Q: What does LAK give for C14H16N2S6 [#2] (under an applied pressure of 4 GPa)?
A: The conduction-band effective mass is 1.36 m₀.

Q: What does rev-vdW-DF2 give for Lu2S3 [R-3m]?
A: The conduction-band effective mass is 0.54 m₀.

Task: estimate the LAK result for SeO2 [#9].
Answer: conduction-band effective mass 2.03 m₀

Q: What does DFT (LDA) give for CdAgAsS4 [#82]?
A: The conduction-band effective mass is 0.27 m₀.

Q: What does vdW-DF-cx give for PtSn2S6 [#12]?
A: The conduction-band effective mass is 0.47 m₀.

Task: estimate the rev-vdW-DF2 result for YCuP2Se6 [P-31c].
Answer: conduction-band effective mass 0.79 m₀

Q: What does DFT-r2SCAN give for gahnite (Al2ZnO4)?
A: The conduction-band effective mass is 0.37 m₀.

Q: What does r²SCAN+D3(BJ) give for C12H12N2Te2 [#2] (remark: doubtful: the cell may not be fully relaxed)?
A: The conduction-band effective mass is 1.21 m₀.

Q: What does r²SCAN+D3(BJ)-ATM give for C6H14N4O4Se2 [#2] (remark: doubtful)?
A: The conduction-band effective mass is 3.53 m₀.

Task: estimate the r²SCAN+D3(BJ) result for Al2Ba3O6 [#139].
Answer: conduction-band effective mass 1.04 m₀

Q: What does PBEsol+D3(BJ) give for GaCd2LiS4 [#82] (+4.5% biaxial strain parallel to (001))?
A: The conduction-band effective mass is 0.20 m₀.

Q: What does WC give for Na3TeF [Pm-3m] (+0.5% biaxial strain in the (001) plane)?
A: The conduction-band effective mass is 0.23 m₀.

Task: estimate the DFT-PBEsol result for BiK3As6Se12 [#147].
Answer: conduction-band effective mass 0.29 m₀

Task: estimate the TASK result for post-aragonite CaCO3 (remark: doubtful).
Answer: conduction-band effective mass 2.25 m₀

Task: estimate the HSE12 result for B3P2As [#156].
Answer: conduction-band effective mass 0.29 m₀

Q: What does HSE06+D3 give for CS2 [#136]?
A: The conduction-band effective mass is 1.54 m₀.

Task: estimate the BLYP result for NaInHfF6 [P312] (+1% biaxial strain in the (10-10) plane).
Answer: conduction-band effective mass 0.75 m₀

Task: estimate the DFT-PBEsol result for CaSrO2 [#166] (ε_biax = +2% in the (0001) plane, all other strains zero).
Answer: conduction-band effective mass 0.53 m₀

Q: What does DFT-PBEsol give for AlGaCu2S4 [#82] (uniaxial [110] strain of +3%)?
A: The conduction-band effective mass is 0.18 m₀.

Q: What does DFT-PBEsol give for InAlZnS2Te2 [#5] (remark: doubtful)?
A: The conduction-band effective mass is 0.23 m₀.

Q: What does DFT-PBEsol give for Ta2GaAlO8 [#8] (remark: doubtful)?
A: The conduction-band effective mass is 1.33 m₀.

Task: estimate the WC result for LiK2Sb [#63].
Answer: conduction-band effective mass 0.15 m₀

Task: estimate the DFT-PBEsol result for Bi2NiRuTi2 [#122] (+1.6% biaxial strain parallel to (001)) (remark: doubtful: the gap is so narrow that the bands may be inverted).
Answer: conduction-band effective mass 0.94 m₀

Q: What does DFT-r2SCAN give for KLaSn2O6 [I-42m] (+1% biaxial strain in the (001) plane)?
A: The conduction-band effective mass is 0.33 m₀.

Task: estimate the PBEsol+D3(BJ) result for C8H5ClN4 [#2].
Answer: conduction-band effective mass 2.18 m₀

Task: estimate the r²SCAN+rVV10 result for Bi2Se3 [#159] (ε_biax = +2% in the (10-10) plane, all other strains zero).
Answer: conduction-band effective mass 0.27 m₀
When unstrained Bi2Se3 (trigonal, R-3m) is measured, the electron mass is 0.15 m_e (density-of-states).

Task: estimate the HLE16 result for CSe2 [#64] (under an applied pressure of 3 GPa).
Answer: conduction-band effective mass 1.00 m₀

Task: estimate the HSE12 result for ZnCdMgS3 [#186].
Answer: conduction-band effective mass 0.21 m₀

Q: What does DFT-r2SCAN give for SnCaS2 [#227]?
A: The conduction-band effective mass is 0.36 m₀.

Q: What does rev-vdW-DF2 give for stibnite (Sb2S3) (+1.5% biaxial strain parallel to (100))?
A: The conduction-band effective mass is 0.47 m₀.

Task: estimate the SCAN+rVV10 result for Al5GaP5As [Pmm2] (+2.25% shear strain between [001] and [010]).
Answer: conduction-band effective mass 0.32 m₀

Q: What does r²SCAN+rVV10 give for Cd4PbS3Se2 [#44]?
A: The conduction-band effective mass is 0.22 m₀.